Simulation summary

| Crystal | Space group | System | Method | Substitution energy [eV] |
|---|---|---|---|---|
| SrAgBiSe3 | P21/m | Hf substituting for Bi, 1 in 4 | r2SCAN+rVV10 | -2.03 |
| HfSn₃S₂Se₆ | P2/m | phosphorus replacing sulfur (P_S), sublattice concentration 1/4 | MACE-MPA-0+D3(BJ) (machine-learned potential) | 1.77 |